Compound & Space group & System & Theory & Remark & Result & measured \\
\hline
PbZrN2 & P3m1 & - & PBE+D3(BJ) & - & lattice parameter a 3.519 Å; c-axis lattice parameter 7.296 Å; D_calc 6.928 g/cm³; average nearest-neighbor distance ⟨d_NN⟩ 2.133 Å; distance from zirconium to the closest atom in its first coordination shell 2.046 Å; d_max from Zr to its first coordination shell 2.090 Å & - \\
CGeTlV & R3m, No. 160 & - & LAK & - & computed band gap 0.63 eV & - \\
OSn & Pmn21, No. 31 & - & rev-vdW-DF2 & - & D_calc 5.875 g/cm³; average nearest-neighbor distance ⟨d_NN⟩ 2.149 Å; lattice parameter a 3.365 Å; b-axis lattice constant 5.862 Å; c-axis lattice parameter 3.860 Å; closest interatomic contact involving tin 2.149 Å & OSn (tP4, P4/nmm): density 6.45 g/cm³ \\
B2C2InLi & P-3m1, No. 164 & - & PET-OMat-S (machine-learned potential) & - & V/N 10.1 Å3/atom & - \\
Al7Au13Fe6 & R-3, No. 148 & - & DFT (PBE) & - & lattice parameter a 16.32 Å; c-axis lattice parameter 5.410 Å & - \\
InBNSb & Cm & - & PBE+D3(BJ) & - & electronic DOS in a window of about ±0.2 eV centered on the Fermi energy 0.347 states/eV per atom; Fermi-surface average of v_F 6.553 10⁵ m/s & - \\
Li3Mn2NiO6 & C2/m, No. 12 & - & PBE+U & - & V/N 9.1 Å3/atom & - \\
MoSeTe & P-6m2 & -2% biaxial strain in the (0001) plane & GW (G0W0 from PBE) & doubtful & computed band gap 0.91 eV & - \\
In2MoO6 & P42/mnm & - & WC & - & E_f -1.73 eV/atom & - \\
Ti2OTeCl2 & Pmm2 & - & rev-vdW-DF2 & - & D_calc 4.184 g/cm³; average nearest-neighbor distance ⟨d_NN⟩ 2.334 Å; lattice parameter a 3.328 Å; b-axis lattice constant 4.943 Å; c-axis lattice parameter 7.484 Å; mean Ti-site bond distance (CN = 2) 2.169 Å & - \\
Al3GaN4 & P-4m2, No. 115 & at p = 20 GPa & DFT (PBEsol) & without LO-TO splitting & highest-frequency Γ mode without LO–TO splitting 890 cm-1 & - \\
MnFe2Ni5 & C222 & - & DFT (PBEsol) & - & d_max from Mn to its first coordination shell 2.545 Å & - \\
Cs2FH & R-3m, No. 166 & +2.4% [0001] uniaxial strain & DFT (LDA) & doubtful; without LO-TO splitting & highest-frequency Γ mode without LO–TO splitting 638 cm-1 & - \\
Ag3Al3Cu4 & P3m1, No. 156 & (0001) biaxial strain, ε = +3% & PET-MAD-S 1.6 (machine-learned potential) & - & V/N 15.0 Å3/atom & - \\
AlAsLaP & Pmm2, No. 25 & lattice parameters set to InAlPAs values & DFT (PBEsol) & doubtful: the gap is so narrow that the bands may be crossed or inverted & computed band gap 0.05 eV & - \\
Al4Se3S & P3m1 & - & PBE+D3(BJ) & - & E_f -0.71 eV/atom & - \\